Calculated properties

We ran DFT-PBE on Sr11Co2Si10 (C2/m) and found that its lattice constant a is 19.41 Å, its lattice constant b is 4.628 Å, its lattice constant c is 14.50 Å and its β of the conventional cell is 110.6 °.

When Ga₂Al₂GeO₈ (C2/m) (under 1.5 GPa) is calculated with DFT-PBEsol, the volume is 10 Å³ per atom.